First-principles data

Task: estimate the r²SCAN+rVV10 with HSE06 band edges result for an I substitutional on Se in As₂Se₃ (C2/m) (4i lattice site, nearest-neighbour shell of 3 As atoms, mean separation 2.58 Å) (remark: this method missed its lab check).
Answer: highest stable charge 1 e and lowest stable charge -1 e

Q: What does r²SCAN+rVV10//rev-vdW-DF2 give for the reaction Ru(Me-amd)2(CO)2* → Ru(Me-amd)2(CO)* + CO* on Al-terminated RuAl(100) precovered with 1.9 CH3CH(CH2)CH3 per nm² (1.61 nm² cell, Me-amd: N,N'-dimethylacetamidinate) (remark: the same calculation in rev-vdW-DF2 missed its lab check on clean surfaces' barriers; the saddle has no imaginary mode on a rigid slab; DFT didn't follow the whole path)?
A: The activation barrier from the adsorbed reactant is 0.39 eV and the energy of the transition state relative to the gas-phase reactant is -2.21 eV.

Task: estimate the r²SCAN on HSE06 geometries result for C on N's site next to C on N's site in h-BN (P63/mmc) (at the measured lattice, charge +1, spin 1/2, about C2v symmetry, nucleus: B with 3 N at 1.43 to 1.46 Å, 2.92 Å from the atom with the most spin, mean of 2 alike) (remark: in a test radical the isotropic part was over 25% off the all-electron value).
Answer: isotropic ¹¹B hyperfine coupling a -3.63 MHz and axial ¹¹B hyperfine coupling b (A∥ = a + 2b) -0.57 MHz

Task: estimate the HSE06 on r²SCAN geometries result for a Zn atom (bonded to 4 O at 1.89 to 2.15 Å) in amorphous mixed oxide of indium, gallium and zinc in the atomic proportions 2:1:3 (quenched, defect-free, sample ID 7) (remark: such values missed their lab check; a learned potential made the glass).
Answer: quadrupole coupling C_Q of ⁶⁷Zn -26.5 MHz

Task: estimate the HSE06 result for the S–Ba complex (S_O–Ba_Hf) in baddeleyite-type HfO₂ (charge +1, spin 1/2, on the O site with 3 Hf at a mean 2.08 Å, about C1 symmetry, nucleus: O with 1 S at 1.66 Å, 2 Hf at 2.19 to 2.27 Å and 1 Ba at 2.59 Å, 1.66 Å from the atom with the most spin) (remark: this charge is never the stable one).
Answer: isotropic ¹⁷O hyperfine coupling a -22.2 MHz, axial ¹⁷O hyperfine coupling b (A∥ = a + 2b) -21.5 MHz, quadrupole coupling eQVzz/h of ¹⁷O -7.88 MHz, field-gradient asymmetry η 0.26, net spin on the atom (in its Voronoi cell) 0.119 electrons and net s spin on the atom (in its PAW sphere) 0.003 electrons

Q: What does r²SCAN+rVV10 give for a polar orthorhombic Hf₀.₅Zr₀.₅O₂(111) thin film (space group Pca2_1) with rhodium (111) top and bottom electrodes shorted together (6 cation planes thick, ordered alloy, fcc Rh strained to fit the film, abrupt single-domain model, polarization counted from cubic fluorite, with 1/2 O added and 1/2 H added for each outermost cation at its top interface, polarized away from the top interface) (remark: not checked against measurements)?
A: The out-of-plane polarization in the film's middle as a share of the bulk's is 96 %.

Q: What does PBEsol on r²SCAN+rVV10 geometries give for a perovskite SrHfO₃ supercell of 8 formula units with 1 Hf replaced by Zn and another 2 by Nb (stress-free P1̄ structure, most stable ordering found, pseudocubic frame with a ≤ b ≤ c) (remark: not checked against measurements)?
A: The mean Born effective charge of Nb along a is 7.07 e, the mean Born effective charge of Nb along b is 6.75 e, the mean Born effective charge of Nb along c is 6.75 e, the mean Born effective charge of Hf along a is 5.90 e, the mean Born effective charge of Hf along b is 5.85 e and the mean Born effective charge of Hf along c is 5.84 e.

Task: estimate the HSE06 on r²SCAN+rVV10 geometries result for a complex of substitutional manganese on the titanium site and one oxygen vacancy at a (100) 180° domain wall in tetragonal BaTiO₃ (with the a and b lattice parameters set to those of SrTiO₃, net charge 0, defect at (0.5, 0.5, 0.5) and (0.5, 0.5, 0) in non-polar parent-cell coordinates, 65 Å² wall area per defect) (remark: not checked against measurements; the defect partly reverses its neighbours).
Answer: binding energy to the wall (positive if they attract) 0.043 eV and size of its energy difference between the two domains 0.022 eV

Task: estimate the r²SCAN+rVV10 with HSE06 band edges + a polaron self-interaction correction result for a Hf substitutional on Al in Al₂SbAs (P4̄m2) (ordered alloy, under the most favorable growth conditions for the defect, Δμ_Hf = -1.61 eV and Δμ_Al = -0.48 eV relative to the elemental phases) (remark: not checked against measurements).
Answer: formation energy with Fermi level at valence band top (charge 0) 2.46 eV

Task: estimate the r2SCAN result for diffusion of La along the fcc Rh Σ5 (210)[001] symmetric tilt GB (remark: this method missed its lab check).
Answer: migration barrier of the pair of substitutional La and a vacancy on Rh sites (along [001]) 3.36 eV and migration barrier of the pair of substitutional La and a vacancy on Rh sites (along [1-20]) 4.02 eV

Q: What does rev-vdW-DF2//r²SCAN+rVV10 give for the removal of one surface atom as RuI4(g) on initially clean Ru(101̄0) after adsorption of 8.7 I atoms per nm² (0.92 nm² surface cell) (remark: not checked against measurements; an upper bound; its electronic state is in doubt; r2SCAN+rVV10's magnetism here may be an artefact)?
A: The removal energy (at the easiest site found, with any ligands taken from the surface) is 7.29 eV.

Task: estimate the rev-vdW-DF2//r²SCAN+rVV10 result for the reaction O-H* + O-SiH2(NEt2)* → (O)2SiH2* + HNEt2 (later ligand exchange; following O-H* + SiH2(NEt2)2 → O-SiH2(NEt2)* + HNEt2; the grafted Si is bonded to one O of the surface) on Si(100)-(2×1) fully terminated by H–Si–Si–OH dimers, all oriented the same way along the row (1.18 nm² supercell) (remark: r2SCAN+rVV10 missed its lab check on barriers; may be largely strain).
Answer: activation barrier 0.75 eV and reverse barrier (from the adsorbed products) 0.86 eV

Q: What does PBEsol give for Pd diffusion along the Σ5 (210)[001] symmetric tilt grain boundary in fcc Cu (remark: the same calculation in r2SCAN missed its lab check)?
A: The activation energy including any defect formation (along [001]) is 1.19 eV, the activation energy including any defect formation (along [1-20]) is 1.28 eV, the activation energy in the easiest direction minus the bulk's is -1.02 eV and the activation energy in the easiest direction minus the bulk's, plus the segregation energy is -1.34 eV.

Task: estimate the LDA result for perovskite BaTiO3 with 1 Zn for Ti and 2 La for Ba in 8 formula units (lowest arrangement found, stress-free, space group Cm, pseudocubic axes a ≤ b ≤ c) (remark: not checked against measurements).
Answer: lattice constant a 3.916 Å, lattice constant b 3.941 Å, lattice constant c 3.941 Å, volume per formula unit 60.83 Å³, mean bond angle at the anions that join octahedra 173.8 degrees and largest deviation of a cell angle from 90° 0.3 degrees

Q: What does HSE06 on r²SCAN+rVV10 geometries give for zb-ZnO:Na,Al with Na on 4.17% and Al on 4.17% of cation sites (no applied stress, one SQS realization with cell contents Zn₄₄Na₂Al₂O₄₈) (remark: this method missed its lab check)?
A: The calculated band gap (counting any defect levels) is 2.13 eV.

Task: estimate the rev-vdW-DF2 result for HBr on Br-precovered Mo(321) (6.3 Br/nm²) (surface cell area 1.11 nm²) (remark: this method missed its lab check on clean surfaces).
Answer: adsorption energy (negative if bound) -0.21 eV